zinc-blende gallium arsenide, substitutional Sn impurity at the As site (Sn_As), charge 0, spin 1/2, about C1 symmetry, nucleus: As with 4 Ga at 2.43 to 2.46 Å, 4.09 Å from the atom with the most spin by DD-PBE0 on HSE06 geometries (remark: probably depends on the cell's size; sensitive to the k-mesh) -> eQV_zz/h at the ⁷⁵As nucleus 8.70 MHz, ∫(ρ↑ − ρ↓) dV over the atom's Voronoi cell 0.024 electrons